Computed values

With r²SCAN, we obtain for a dilute Hf solute in Ir3Se8 in R-3 (remark: it replaces Ir) a solution energy referenced to the solute chemical potential at saturation of 1.96 eV and a ΔV of 11.7 Å³ per solute atom.